Computed values

Q: What does anisotropic Eliashberg theory in PBEsol give for Y6Al2N (Fm-3m)?
A: The superconducting temperature by anisotropic Eliashberg theory is 0.6 K.

Q: What does r²SCAN give for NaZrSe₂ (R3̄m)?
A: The density is 5.01 g/cm³, the energy above competing phases is 14 meV/atom, the cohesive energy is 4.49 eV/atom and the states at Fermi level is 0.43 per eV per atom.

Q: What does HSE give for Sr3PbO4 (R3m)?
A: The calculated band gap is 2.89 eV.

Q: What does r²SCAN give for Ca2Pd2Sn (C2/c)?
A: The mean ε2 of the transitions between bands from 800 to 2500 nm is 25.9, the mean absorption of a small sphere in water from 700 to 1350 nm is 5.8 μm² per μm³ and the mean absorption of a small sphere in water from 400 to 700 nm is 28.1 μm² per μm³.

Q: What does r2SCAN+U give for Cu₁₃Mg₆Co₄Sb₃O₂₆ (R3)?
A: The bulk modulus is 137 GPa.

Task: estimate the G₀W₀@r2SCAN result for PbBi₃ (R3̄m) (start: r²SCAN).
Answer: lifetime of electrons at 2 eV by G0W0 7.5 fs, inelastic mean free path of electrons at 2 eV by G0W0 10.3 nm, lifetime of holes at 2 eV by G0W0 10.3 fs, inelastic mean free path of holes at 2 eV by G0W0 8.9 nm and inelastic mean free path of electrons at 5 eV by G0W0 1.7 nm

Task: estimate the r²SCAN result for InB3O6 (R-3).
Answer: formation energy -2.34 eV per atom

Task: estimate the r²SCAN result for NH₄GeBO₄ (Pna2₁).
Answer: volume 8.1 Å³ per atom

Q: What does r²SCAN give for Li₄Au₂InSn (P4̄m2)?
A: The shear modulus is 25 GPa and the Young's modulus is 66 GPa.

Task: estimate the r²SCAN result for KCr3S3 (Fmmm).
Answer: density 3.16 g/cm³, energy above competing phases 115 meV/atom, cohesive energy 3.75 eV/atom and states at Fermi level 0.58 per eV per atom

Q: What does r²SCAN give for Bi4S (R-3m)?
A: The magnetic moment is 0.00 μB per atom.

Task: estimate the revTPSS result for L12 Fe₃Ni (Pm3̄m).
Answer: formation energy 0.07 eV per atom

Task: estimate the anisotropic Eliashberg theory in r2SCAN result for CsNi₂P₂ (I4/mmm).
Answer: superconducting temperature by anisotropic Eliashberg theory in r2SCAN 1.3 K

Q: What does phonons alone in r2SCAN, at 300 K give for LaNiC2 (Amm2)?
A: The mean free path of electrons at 300 K in r2SCAN is 2.4 nm.

Q: What does r²SCAN give for Na₄AgPO₄ (P2₁/c)?
A: The volume is 14.9 Å³ per atom.

Q: What does r2SCANh give for NaYVWO₆ (P2₁)?
A: The magnetic moment is 0.00 μB per atom.

Task: estimate the r2SCAN's bands fitted to HSE06's (with spin-orbit coupling) result for β-Li3N (P63/mmc) (temperature: 300, bands: hse06, doping: 19).
Answer: band gap of the bands used, in HSE06 with spin-orbit coupling, negative for an overlap 2.27 eV

Q: What does r²SCAN give for ScAlO₃ (R3c)?
A: The electronic permittivity by r2SCAN is 3.91.

Q: What does r2SCAN with independent particles and HSE06's gap give for KUS₃ (I4/mcm)?
A: The spread of the onset of absorption between polarisations is 0.03 eV, the electronic permittivity by independent particles is 7.59, the limiting solar efficiency of a film 30 nm thick is 19.0 % and the absorption coefficient at 589 nm is 17.56 per μm.

Q: What does r²SCAN give for Mn₅Ti₃GeO₁₈ (Cm)?
A: The volume is 10.1 Å³ per atom.

Task: estimate the HSE06+D3 result for Sb2OSeS (P-1).
Answer: calculated least direct gap 1.58 eV, calculated band gap with spin-orbit coupling 1.51 eV, density 5.70 g/cm³ and energy above competing phases 10 meV/atom

Task: estimate the HSE06+D3 result for InS (R-3m).
Answer: calculated least direct gap 1.62 eV and density 4.78 g/cm³
Experiment gives InS (orthorhombic, Pnnm) a density of 5.2 g/cm³ (298 K). Experiment gives InS (β, orthorhombic) a smallest direct gap of 2.58 eV.

Q: What does r²SCAN give for a (0001)-oriented surface of BiInSe₂ (R3̄m)?
A: The ionization energy is 4.53 eV.

Task: estimate the r2SCAN+U+rVV10 result for CuNi2O3 (C2/m).
Answer: volume 9.3 Å³ per atom